r²SCAN gives NbW₄Cr in P4/mmm a reflectance at a wavelength of 450 nm of 57 %, a reflectance at a wavelength of 550 nm of 58 %, a reflectance at a wavelength of 633 nm of 58 % and a reflectance at a wavelength of 650 nm of 58 %.
r2SCAN with spin–orbit coupling predicts that Co₃CuAl₄ in P4/mmm has a magnetic anisotropy energy density of 0.038 MJ/m³ and a MCA energy of 0.0074 meV per magnetic atom.
r2SCAN+rVV10 gives RbTmSnBr₆ in P312 an effective mass of holes in the a–b plane of 5.3 m0 and a hole effective mass along the c axis of 5.6 m0.
r²SCAN predicts that RaAu₂O₄ in I4₁/a has a convex hull distance ΔE_hull of 0.0 meV/atom, a cohesive energy of 3.97 eV atom⁻¹, a ρ of 10.11 g/cm³ and a formation energy with SOC of -1.191 eV atom⁻¹.
r²SCAN gives Ta₂MnB₂ in Immm an unscreened Drude plasma frequency ħω_p of 3.41 eV, a lowest bare plasma energy over all polarisations of 2.75 eV, an energy of the lowest plasmon mode of 23.31 eV, a solar-weighted absorptance of an optically thick sample of 43 %, a visible light transmission (VLT) through a 10 nm film of 25 % and an energy width ΔE of the hyperbolic window of 0.00 eV.
r²SCAN predicts that MnTh2N3 in Immm has a Th NQCC (absolute value) of 501 MHz and a highest NQR transition frequency for Th of 139 MHz.
r²SCAN predicts that Y₃RhPt₂In₃ in P6̄2m has a V/N of 21.5 Å³ per atom.
r²SCAN gives RuCuZn₂ in Fm3̄m a shortest Cu–Zn distance of 2.56 Å and a shortest Ru–Zn distance of 2.56 Å.
r2SCAN+rVV10 shifted to the HSE06 gap gives K2PtCl6-type rubidium hafnium chloride a n(0) of 1.76, a high-frequency dielectric constant of 3.09, an optical constant n at 589 nm of 1.79, a constringence of 35, a photon energy at which the direct absorption coefficient reaches 1 μm⁻¹ of 5.56 eV and a calculated absorption onset relative to the band gap of 0.15 eV.
r²SCAN predicts that GdLuV₂O₈ in I4̄m2 has a shortest V–O distance of 1.70 Å, a shortest Lu–O distance of 2.28 Å and a shortest Gd–O distance of 2.31 Å.
r²SCAN gives Sc2HfCo in Pnma a V/N of 19.9 Å³ per atom.
r²SCAN gives RhPt₃Bi₄ in P2/m an EFG tensor eigenvalue Vzz for Rh of -3.39 ×10²¹ V/m² and a quadrupole asymmetry parameter for rhodium of 0.08.